Simulation summary

| crystal | case | theory | remark | result |
|---|---|---|---|---|
| hydroxylated m-ZrO₂(1̄11) (2.3 terminal OH, 2.3 bridging OH and 2.3 H₂O per nm²) | reaction O-H* + ZnEt2 → O-ZnEt* + C2H6 (first ligand exchange), surface cell area 1.33 nm² | RPBE//r2SCAN+rVV10 | r2SCAN+rVV10 missed its lab check on barriers; other bonds change too | activation energy from the adsorbed state 0.32 eV; apparent activation energy (TS relative to the separated reactants) 1.34 eV; barrier for the back reaction of the adsorbed products 1.34 eV; energetic span of the reaction path, desorption included (largest rise from any state to a later one) 1.34 eV |
| bare NiAl(110) | C atom (bonded to H and 2 C; one of 3 alike) of intact adsorbed pyridine, coverage 1.08 per nm² | r2SCAN ΔSCF on r2SCAN+rVV10 geometries | not checked against measurements; a charge-transfer final state, so the main line may lie higher | core-level C 1s binding-energy shift (relative to C bonded to H and 2 C in gaseous pyridine, a mean over 3 such atoms, after adding the adsorbate-free surface's work function) -0.87 eV; final-state (screening) part of the C 1s shift (relative to C bonded to H and 2 C in gaseous pyridine, a mean over 3 such atoms, after adding the adsorbate-free surface's work function) -2.61 eV |
| gaseous AlMe3(C2H4) | name: (ethylene)trimethylaluminium | G0W0@ωB97X-D3(BJ)//ωB97X-D3(BJ) | - | binding energy of occupied level 1, counted from the highest, with levels of like energy grouped 9.6 eV |
| reaction Rh(CH2CHCHCH2)(Cp)* → Rh(CH2CHCCH2)(Cp)* + H* on Rh(111) precovered with 5.7 NH per nm² | 1.57 nm² surface supercell | harmonic transition-state theory on rev-vdW-DF2 | this method missed its lab check on clean surfaces' barriers; may be too fast, as any rise to the separated fragments isn't counted | log10 of the reactive sticking coefficient at 300 °C, neglecting site blocking by the layer -6.3 |